Within ωB97X-D3(BJ), the gas-phase reaction WCl5 + cyclo[NHSiH2NHSiH2] → W(NHSiH2NHSiH2Cl)Cl4 (second reactant: a molecular model of a silazane ring of two Si; surface modeled: silicon nitride) (remark: a structure keeps a stray imaginary mode) is found to have a reaction entropy at 298 K and 1 bar of -153.5 J/(mol K) and a zero-point contribution to the reaction enthalpy of 7.7 kJ/mol. Within r2SCAN on r2SCAN+rVV10 geometries, intact adsorbed SiMe3(NMe2) on OH-terminated amorphous Al2O3 (7.2 OH nm⁻²) (adsorbed at an areal density of 0.90/nm²) (remark: one small patch, and a learned potential made the glass; the surface is metastable, as it has a lower form) is found to have a shift of the vacuum level by the adsorbate (relative to the adsorbate-free surface) of -0.76 eV. Fe substituting for Ga, with H added, near the a-Al2O3/a-InGaZnO4 interface (2.3 Å deep in a-InGaZnO4, measured from interface 1) was studied in HSE06 (remark: one site in one model; one charge is only metastable; the glass itself may hold the carrier; this method missed its lab check), where its transition level above valence band of amorphous InGaZnO4 (+1/0) equals 3.02 eV. Within r2SCAN+rVV10, benzotriazole adsorbed on a free monolayer of MoS2 (molecular adsorption, coverage 0.72 nm⁻²) is found to have a deformation energy of the surface of 0.00 eV, a deformation energy of the adsorbate of 0.00 eV, an interaction energy of the deformed adsorbate and surface of -0.63 eV and a nonlocal dispersion term of the adsorption energy of -0.44 eV.